| crystal | system | method | shortest bond from adsorbate C to surface Rh [Å] |
|---|---|---|---|
| atomic C adsorbed on Rh(211) precovered with 9.4 CO per nm² | 1.07 nm² cell | rev-vdW-DF2 | 1.96 |